First-principles data

[r2SCAN] BiK2CsF6 [No. 146], at 3 GPa: cell length a = 6.682 Å, length of lattice vector c = 14.91 Å, mass density = 4.616 g/cm^3, mean nearest-neighbor separation = 2.353 Å, shortest K nearest-neighbour distance = 2.498 Å, distance from potassium to the furthest atom in its first coordination sphere = 2.609 Å
[r2SCAN] PdNi2InSb [P3m1], at 2.5 GPa: volume = 16.1 Å^3/atom